Calculated properties

At the transition-state theory on r2SCAN+rVV10 level, (1,3-cyclohexadiene)(methylcyclopentadienyl)iridium adsorbed on a full inhibitor layer of (dimethylamino)trimethylsilane (bound by SiMe3(NMe2) + H* → SiC3H9* + C2H7N; 0.7 per nm²) on methylated a-SiO<sub>2</sub> slab modeling SiOCH, bearing 2.8 Si-CH<sub>3</sub> groups and 1.4 OH groups per nm² (surface cell area 1.45 nm²) (remark: not checked against measurements; one patch of a glass that a learned potential made; the slab may have a lower form; with estimated vibrations) shows a molecular desorption activation energy from the local Arrhenius slope at 250 °C of 0.55 eV, a log10 of the frequency factor for molecular desorption in s⁻¹ at 250 °C of 18.3, a log10 of the first-order rate constant for molecular desorption in s⁻¹ at 150 °C of 11.7 and a log10 of the first-order rate constant for molecular desorption in s⁻¹ at 250 °C of 12.9.
At the r2SCAN+rVV10 level, the reaction [C6H6N]* + Al(iBu)3 → iBu* + [C6H6N]Al(iBu)2* (Al(iBu)3 = triisobutylaluminium) at a full inhibitor layer of aniline (bound by aniline → C6H6N* + ½ H2; 1.9 per nm²) on Ru(0001) (clean surface) (surface cell area 1.57 nm²) (remark: not checked against measurements; a higher saddle may lie on the way; an unconfirmed saddle) shows an apparent barrier (transition state vs. separated reactants) of -1.40 eV and an activation energy from the adsorbed state of 0.58 eV.
According to transition-state theory on optB88-vdW//r2SCAN+rVV10, HfCl4 adsorbed on a full inhibitor layer of octylphosphonic acid (bound by OctPO3H2 → PC8H18O3* + ½ H2; 5.4 per nm²) on W(110) (clean surface) (surface cell area 1.48 nm²) (remark: not checked against measurements; with estimated vibrations) has a log10 of the first-order rate constant for molecular desorption in s⁻¹ at 150 °C of 10.0, a log10 of the first-order rate constant for molecular desorption in s⁻¹ at 250 °C of 11.3 and a log10 of the first-order rate constant for molecular desorption in s⁻¹ at 350 °C of 12.1.
According to optB88-vdW//r2SCAN+rVV10, the reaction O-H* + MoCp2H2 → O-MoH(C5H5)2* + H2 (MoCp2H2 = bis(cyclopentadienyl)dihydridomolybdenum) on amorphous HfO2 with 6.7 OH per nm² (1.19 nm² cell) (remark: not checked against measurements; one patch of a glass that a learned potential made) has a reaction energy from the separated reactants to the adsorbed products of -0.38 eV, an energy of the separated products relative to the separated reactants of -0.31 eV, an overall reaction energy, separated reactants to separated products (annealed surface) of -0.49 eV and an energy required to desorb the gaseous product of 0.07 eV.
According to transition-state theory on rev-vdW-DF2//r2SCAN+rVV10 (no better than guessing on published processes), the initial uptake of bis(N,N'-diisopropylacetamidinato)cobalt with no inhibitor on clean TiN(100) vs. a-SiO<sub>2</sub> with 4.1 OH/nm² (precursor pressure of 10 Pa) (remark: this method missed its lab check on sticking probabilities; first steps on ideal surfaces, not a film's selectivity; one patch of a glass that a learned potential made; the limits are for a further step that takes 1 s or no time; the slab has a lower form; this approach missed its lab check on selectivity; uptake on SiO2 is rough; uptake on TiN(100) may be too high) has a lower bound on log10 of the TiN(100):SiO<sub>2</sub> uptake-rate ratio at 350 °C of -4.6 and an upper limit of lg(R_TiN(100)/R_SiO<sub>2</sub>) at T = 350 °C of 6.4.
According to r2SCAN+rVV10, the reaction O-H* + HfCl4 → O-HfCl3* + HCl at a full inhibitor layer of (dimethylamino)trimethylsilane (bound by SiMe3(NMe2) + H* → SiC3H9* + C2H7N; 2.3 per nm²), less one molecule per cell, on rutile SnO<sub>2</sub>(110) bearing 4.7 on-top (terminal) OH and 4.7 bridging OH per square nanometre (surface cell area 1.29 nm²) (remark: an unconfirmed saddle; sensitive to the slab's thickness) has a partial charge of the reacting O atom at the transition state from Bader analysis of -1.29 e, a partial charge of the reacting H atom at the transition state from Bader analysis of 0.59 e, a partial charge of the reacting Hf atom at the transition state from Bader analysis of 2.55 e and a partial charge of the reacting Cl atom at the transition state from Bader analysis of -0.70 e.
According to r2SCAN+rVV10, the reaction O-H* + Ru(cymene)(chd) → O-Ru(chd)(cymene·H)* (Ru(cymene)(chd) = (1,3-cyclohexadiene)(p-cymene)ruthenium) on TiN(111) ending in a complete oxygen layer at the would-be nitrogen sites, with every third O atom bonded to H (surface cell area 0.93 nm²) (remark: not checked against measurements) has a reaction energy from the separated reactants to the adsorbed products of -0.18 eV.
At the transition-state theory on HSE06-D3(BJ)//r2SCAN+rVV10 level, the reaction C6H15Si* + H2 → C6H16Si + H* at a full inhibitor layer of butyl(dimethylamino)dimethylsilane (bound by SiMe2(nBu)(NMe2) + H* → SiC6H15* + C2H7N; 2.7 per nm²) on amorphous Al<sub>2</sub>O<sub>3</sub> surface with an OH density of 7.2 nm⁻² (supercell area 1.11 nm², p<sub>gas</sub> = 10 Pa) (remark: r2SCAN+rVV10 missed its lab check on layers' densities and losses; one patch of a glass that a learned potential made; the slab has a lower form; with estimated vibrations) shows a log10 of the net turnover frequency in s⁻¹ at 150 °C, neglecting competing reactions of -24.3, a log10 of the net turnover frequency in s⁻¹ at 250 °C, neglecting competing reactions of -19.2, a log10 of the net turnover frequency in s⁻¹ at 350 °C, neglecting competing reactions of -15.7 and a log10 of the net turnover frequency in s⁻¹ at 450 °C, neglecting competing reactions of -13.2.
According to transition-state theory on rev-vdW-DF2//r2SCAN+rVV10, tetrakis(dimethylamido)hafnium adsorbed on a full inhibitor layer of 1,2-ethanedithiol (bound by ethanedithiol + NH2* → C2H5S2* + NH3; 3.4 per nm²) on amorphous Si3N4 with 4.3 NH2 and 4.3 NH per nm² (1.16 nm² cell) (remark: not checked against measurements; one patch of a glass that a learned potential made; the reference layer relaxed to a lower form; the slab has a lower form; with estimated vibrations) has a log10 of the first-order rate constant for molecular desorption in s⁻¹ at 150 °C of 11.8.
According to optB88-vdW//r2SCAN+rVV10, the reaction [C5H14NSi]* + CoCp(CO)2 → C5H5* + [C5H14NSi]Co(CO)2* (CoCp(CO)2 = dicarbonyl(cyclopentadienyl)cobalt) at a full inhibitor layer of (dimethylamino)trimethylsilane (bound by SiMe3(NMe2) → SiC5H14N* + ½ H2; 2.0 per nm²) on Co(0001) (clean surface) (surface cell area 1.47 nm²) (remark: not checked against measurements; from a constrained structure, not a true saddle) has an apparent barrier (transition state vs. separated reactants) of 1.25 eV and an activation energy from the adsorbed state of 2.88 eV.
According to HSE06-D3(BJ)//r2SCAN+rVV10, the reaction O-H* + MoO2Cl2 → O-MoO2Cl* + HCl at a full inhibitor layer of ethanol (bound by EtOH + OH* → C2H5O* + H2O; 3.4 per nm²), less one molecule per cell, on Mo native oxide, modeled as a-MoO<sub>3</sub> with 4.1 OH/nm² (surface cell area 1.46 nm²) (remark: not checked against measurements; a structure isn't fully relaxed; one patch of a glass that a learned potential made) has an energy of the separated products relative to the separated reactants of 0.01 eV.
At the transition-state theory on optB88-vdW//r2SCAN+rVV10 level, the reaction [C6H6N]* + Si2Cl6 → Cl* + [C6H6N]Si(SiCl3)Cl2 at a full inhibitor layer of aniline (bound by aniline → C6H6N* + ½ H2; 5.4 per nm²) on Cu(111) (clean surface) (supercell area 1.48 nm², p<sub>gas</sub> = 10 Pa) (remark: not checked against measurements; a higher saddle may lie on the way; a surface atom is drawn up, over an unknown barrier; an inhibitor lifts off the surface, over an unknown barrier; an unconfirmed saddle; with estimated vibrations) shows a k<sub>B</sub> T² d ln k/dT for the reaction from the adsorbed state at 400 °C of 1.44 eV, a log10(k/s⁻¹) from the adsorbed state at 400 °C of 2.2, a log10 of the reverse rate constant in s⁻¹ at 400 °C of 1.4 and a log10 of the reactive uptake coefficient at 400 °C of -12.0.